Calculated properties

As on Ga's site with added H near the interface of Al2O3 on cation-terminated In0.5Ga0.5As(001), 3.1 Å into In0.5Ga0.5As from interface 1 (cation-terminated top (001) face of In0.5Ga0.5As, in contact with Al2O3) | HISS (remark: one site in one model; the passivant doesn't stay bonded at the defect; not checked against measurements) | passivation reaction energy (negative if exothermic) exchanging atoms with H2 molecules (Fermi level at mid-gap of In0.5Ga0.5As): 0.13 eV
oxygen vacancy with 2 added hydrogen atoms near the interface of SiO2 deposited on 4H-SiC(11-20), 0.6 Å into the a-SiO2 from interface 1 | hybrid DFT (HSE06) (remark: one site in one model; the passivant doesn't stay bonded at the defect; not checked against measurements) | passivation reaction energy (negative if exothermic) exchanging atoms with H2 molecules (Fermi level at mid-gap of 4H-SiC): -1.28 eV